At the PBEsol level, a neutral W vacancy in a sheet of WSe<sub>2</sub> (tungsten selenide) (calculated in a cell of 36 atoms) shows a separation of the outermost nuclei along the surface normal of 3.368 angstrom, a mean radial displacement of the defect's first coordination shell (positive outward) of -0.022 angstrom and a maximum atomic displacement in the host lattice of 0.047 angstrom.
At the PBEsol level, a neutral S vacancy (next to 2 Mo and 1 Re) in a sheet of MoReS<sub>4</sub> (molybdenum rhenium sulfide) (calculated in a cell of 36 atoms) shows a separation of the outermost nuclei along the surface normal of 3.316 angstrom, a mean radial displacement of the defect's first coordination shell (positive outward) of 0.096 angstrom and a maximum atomic displacement in the host lattice of 0.278 angstrom.
According to PBEsol, a neutral Bi-on-Te antisite defect (next to 3 Mn) in a sheet of MnBi<sub>2</sub>Te<sub>4</sub> (manganese bismuth telluride) (supercell of 28 atoms at an in-plane biaxial strain of +0.8%) has a separation of the outermost nuclei along the surface normal of 10.75 angstrom, a mean radial displacement of the defect's first coordination shell (positive outward) of 0.060 angstrom and a maximum atomic displacement in the host lattice of 0.062 angstrom.
According to PBE, a neutral Hf vacancy in a sheet of HfZrTiSe<sub>6</sub> (hafnium zirconium titanium selenide) (calculated in a cell of 36 atoms) has a separation of the outermost nuclei along the surface normal of 3.168 angstrom, a mean radial displacement of the defect's first coordination shell (positive outward) of -0.005 angstrom and a maximum atomic displacement in the host lattice of 0.104 angstrom.
At the rev-vdW-DF2 level, a sheet of pyrochroite H2MnO2 (space group P-3m1) (2 layers) (remark: not the ground state) shows a separation of the outermost nuclei along the surface normal of 8.720 angstrom and an average layer-to-layer distance of 4.633 angstrom.
According to PBE, Sb-site Ge in a sheet of ScSbSTe<sub>2</sub> (x_Ge = 14.3%) has a separation of the outermost nuclei along the surface normal of 6.846 angstrom, a mean dopant-site bond length (CN = 6) of 2.987 angstrom and a ΔA<sub>atom</sub>/A<sub>atom</sub> of -1.207 %.
According to PBEsol, a neutral W vacancy in a sheet of WTe2 (36-atom cell) has a separation of the outermost nuclei along the surface normal of 3.717 angstrom, a mean radial displacement of the defect's first coordination shell (positive outward) of -0.141 angstrom and a maximum atomic displacement in the host lattice of 0.163 angstrom.
According to PBEsol, a neutral Te-on-Ge antisite in a sheet of GeSb2Te4 (28-atom cell) has a separation of the outermost nuclei along the surface normal of 11.34 angstrom, a mean radial displacement of the defect's first coordination shell (positive outward) of 0.451 angstrom and a maximum atomic displacement in the host lattice of 0.971 angstrom.
At the PBE level, Fe-site Ga in a sheet of FeI<sub>2</sub> (iron iodide) (doped with 14.3% gallium, biaxially strained in-plane by +0.5%) (remark: not the ground state) shows a separation of the outermost nuclei along the surface normal of 3.443 angstrom, a mean dopant-site bond length (CN = 6) of 2.853 angstrom and a ΔA<sub>atom</sub>/A<sub>atom</sub> of 0.000 %.
At the PBE level, Te-site Bi in a sheet of HfTeS<sub>2</sub> (x_Bi = 12.5%) shows a separation of the outermost nuclei along the surface normal of 6.957 angstrom, a mean dopant-site bond length (CN = 4) of 2.998 angstrom and a ΔA<sub>atom</sub>/A<sub>atom</sub> of -1.347 %.
According to PBEsol, a neutral Ga vacancy (site 1 of 3) in a sheet of GaSe (gallium selenide) (calculated in a cell of 36 atoms) has a separation of the outermost nuclei along the surface normal of 5.459 angstrom, a mean radial displacement of the defect's first coordination shell (positive outward) of -0.442 angstrom and a maximum atomic displacement in the host lattice of 0.738 angstrom.
According to PBE, Mn-site Li in a sheet of MnBr<sub>2</sub> (manganese bromide) (x_Li = 8.33%) has a separation of the outermost nuclei along the surface normal of 3.054 angstrom, a mean dopant-site bond length (CN = 6) of 2.751 angstrom and a ΔA<sub>atom</sub>/A<sub>atom</sub> of -0.938 %.
At the PBE level, a neutral S-on-Mo antisite defect in a sheet of MoS<sub>2</sub> (molybdenum sulfide) (calculated in a cell of 36 atoms) shows a separation of the outermost nuclei along the surface normal of 3.149 angstrom, a mean radial displacement of the defect's first coordination shell (positive outward) of 0.067 angstrom and a maximum atomic displacement in the host lattice of 0.102 angstrom.
According to rev-vdW-DF2, a 2D form of rhombohedral graphite (C) (space group R-3m, No. 166) (4-layer stack) (remark: doubtful: differences from other cells or methods may come from unequal k-meshes, smearings or other settings) has a separation of the outermost nuclei along the surface normal of 9.987 angstrom and an average layer-to-layer distance of 3.329 angstrom.
At the r2SCAN level, S-site P (next to 1 Sn and 2 Zr) in a sheet of ZrSn<sub>2</sub>S<sub>6</sub> (zirconium tin sulfide) (x_P = 5.56%) shows a separation of the outermost nuclei along the surface normal of 3.137 angstrom, a mean dopant-site bond length (CN = 3) of 2.640 angstrom and a ΔA<sub>atom</sub>/A<sub>atom</sub> of -0.586 %.
At the PBEsol level, a neutral S-on-Pt antisite defect in a sheet of PtS<sub>2</sub> (platinum sulfide) (supercell of 36 atoms at an in-plane biaxial strain of +2%) shows a separation of the outermost nuclei along the surface normal of 2.465 angstrom, a mean radial displacement of the defect's first coordination shell (positive outward) of 0.071 angstrom and a maximum atomic displacement in the host lattice of 0.075 angstrom.
According to PBE, a neutral Se vacancy in a sheet of HfSSe (calculated in a cell of 36 atoms) has a separation of the outermost nuclei along the surface normal of 3.488 angstrom, a mean radial displacement of the defect's first coordination shell (positive outward) of 0.407 angstrom and a maximum atomic displacement in the host lattice of 0.408 angstrom.
At the LDA level, S-site F in a sheet of SnSSe (x_F = 14.3%) shows a separation of the outermost nuclei along the surface normal of 3.104 angstrom, a mean dopant-site bond length (CN = 3) of 2.386 angstrom and a ΔA<sub>atom</sub>/A<sub>atom</sub> of -0.252 %.
According to r2SCAN, Ta substituting for Hf in a sheet of HfZrS4 (16.7% Ta) has a separation of the outermost nuclei along the surface normal of 2.911 angstrom, a mean dopant-site bond length (CN = 6) of 2.472 angstrom and a ΔA<sub>atom</sub>/A<sub>atom</sub> of -1.422 %.
At the PBE level, a neutral Se vacancy (6-fold site) in a sheet of Sc<sub>4</sub>Se<sub>3</sub>Te<sub>3</sub> (calculated in a cell of 20 atoms) shows a separation of the outermost nuclei along the surface normal of 6.889 angstrom, a mean radial displacement of the defect's first coordination shell (positive outward) of 0.046 angstrom and a maximum atomic displacement in the host lattice of 0.067 angstrom.
According to PBE, S-site As in a sheet of GaS (gallium sulfide) (doped with 5.56% arsenic, biaxially strained in-plane by +1.2%) has a separation of the outermost nuclei along the surface normal of 4.715 angstrom, a mean dopant-site bond length (CN = 3) of 2.423 angstrom and a ΔA<sub>atom</sub>/A<sub>atom</sub> of 0.000 %.
According to PBE, a (110)-oriented film of intermetallic AuCu (film thickness ~10 Å) (remark: doubtful) has a separation of the outermost nuclei along the surface normal of 8.172 angstrom.
At the LDA level, a neutral Se-on-Te antisite defect (site 5 of 5) in a sheet of Bi<sub>3</sub>Sb<sub>3</sub>Se<sub>4</sub>Te<sub>5</sub> (calculated in a cell of 30 atoms) shows a separation of the outermost nuclei along the surface normal of 7.219 angstrom, a mean radial displacement of the defect's first coordination shell (positive outward) of -0.025 angstrom and a maximum atomic displacement in the host lattice of 0.049 angstrom.
At the PBE level, a neutral Pt vacancy (site 3 of 3) in a sheet of Pt<sub>4</sub>SSe<sub>7</sub> (calculated in a cell of 24 atoms) shows a separation of the outermost nuclei along the surface normal of 3.637 angstrom, a mean radial displacement of the defect's first coordination shell (positive outward) of -0.095 angstrom and a maximum atomic displacement in the host lattice of 0.680 angstrom.
According to PBE, Sb substituting for Pb in a sheet of PbBr2 (25% Sb) has a separation of the outermost nuclei along the surface normal of 3.633 angstrom, a mean dopant-site bond length (CN = 6) of 3.105 angstrom and a ΔA<sub>atom</sub>/A<sub>atom</sub> of 1.149 %.
According to PBEsol, a neutral Sc vacancy (next to 1 C, 3 Cl and 2 O) in a sheet of Sc4COCl4 (20-atom cell) has a separation of the outermost nuclei along the surface normal of 5.752 angstrom, a mean radial displacement of the defect's first coordination shell (positive outward) of 0.039 angstrom and a maximum atomic displacement in the host lattice of 0.353 angstrom.
At the r2SCAN level, a neutral In vacancy (site 4 of 5) in a sheet of In<sub>5</sub>GaSe<sub>6</sub> (indium gallium selenide) (calculated in a cell of 36 atoms) shows a separation of the outermost nuclei along the surface normal of 5.511 angstrom, a mean radial displacement of the defect's first coordination shell (positive outward) of -0.644 angstrom and a maximum atomic displacement in the host lattice of 0.992 angstrom.
According to LDA, S-site P (site 1 of 3) in a sheet of ZrHfS<sub>3</sub>Se (x_P = 16.7%) has a separation of the outermost nuclei along the surface normal of 3.167 angstrom, a mean dopant-site bond length (CN = 3) of 2.543 angstrom and a ΔA<sub>atom</sub>/A<sub>atom</sub> of -1.905 %.
According to PBEsol, Sn-site In in a sheet of SnO (tin oxide) (x_In = 5.56%) has a separation of the outermost nuclei along the surface normal of 2.384 angstrom, a mean dopant-site bond length (CN = 4) of 2.216 angstrom and a ΔA<sub>atom</sub>/A<sub>atom</sub> of 0.497 %.
At the PBEsol level, S-site Cl (next to 2 Hf and 1 Sn) in a sheet of HfSnS<sub>4</sub> (hafnium tin sulfide) (x_Cl = 12.5%) shows a separation of the outermost nuclei along the surface normal of 3.066 angstrom, a mean dopant-site bond length (CN = 3) of 2.732 angstrom and a ΔA<sub>atom</sub>/A<sub>atom</sub> of 2.923 %.
According to r2SCAN, Mo-site Sc in a sheet of MoWS<sub>3</sub>Se (x_Sc = 25%) has a separation of the outermost nuclei along the surface normal of 3.259 angstrom, a mean dopant-site bond length (CN = 6) of 2.564 angstrom and a ΔA<sub>atom</sub>/A<sub>atom</sub> of 3.988 %.
According to PBE, a neutral W vacancy (site 2 of 2) in a sheet of W<sub>2</sub>MoS<sub>6</sub> (tungsten molybdenum sulfide) (calculated in a cell of 27 atoms) has a separation of the outermost nuclei along the surface normal of 3.136 angstrom, a mean radial displacement of the defect's first coordination shell (positive outward) of 0.028 angstrom and a maximum atomic displacement in the host lattice of 0.052 angstrom.